Simulation summary

crystal & symmetry & case & method & remark & surface formation energy [J m-2] \\
\hline
rhombohedral Ga$_5$NP$_3$As & R3m & (11$\bar{2}$0) slab, 3.8 Å film & r2SCAN+D3(BJ) & - & 0.6 \\
tetragonal ZnRuSrP & P4/nmm & (101) slab, 11.1 Å film & HSE06 hybrid DFT & doubtful: it includes the strain energy of another functional's geometry & 0.9 \\
tetragonal Ni$_2$PdPtFe$_2$ & P4/mmm & (101) slab, 5.1 Å film & MACE-MPA-0 (machine-learned potential) & - & 1.9 \\
tetragonal Pd$_8$Mo & I4/mmm & (100) slab, 8.2 Å film & MEAM (force field) & - & 1.8 \\
cubic ordered LaIn$_{0.5}$Ga$_{0.5}$ & Fm$\bar{3}$m & (110) slab, 16.2 Å film & HSE06 hybrid DFT & doubtful: it includes the strain energy of another functional's geometry & 0.9 \\
hexagonal Ta$_4$CN$_3$ & P$\bar{6}$m2 & (11$\bar{2}$0) slab, 7.4 Å film & r2SCAN+SOC & - & 3.2 \\
tetragonal NiMgSi & P4/nmm & (100) slab, 9.6 Å film & HSE06 hybrid DFT & doubtful: it includes the strain energy of another functional's geometry & 1.3 \\
orthorhombic Pt$_2$YSi & Pnma & (100) slab, 10.9 Å film & MACE-MPA-0 (machine-learned potential) & - & 1.6 \\
trigonal CdGeTeO$_6$ & P312 & (11$\bar{2}$0) slab, 5.1 Å film & r2SCAN+rVV10 & - & 1.5 \\
rhombohedral PtRb$_4$As$_2$ & R$\bar{3}$m & (11$\bar{2}$0) slab, 8.7 Å film & r2SCAN meta-GGA & - & 0.3 \\
tetragonal Al$_5$CoIr$_4$ & P4/mmm & (110) slab, 4.2 Å film & PET-OMat-S (machine-learned potential) & - & 2.0 \\
trigonal K$_2$SiH$_6$ & - & (11$\bar{2}$0) slab, 5.3 Å film & HSE06 hybrid DFT & - & 0.4 \\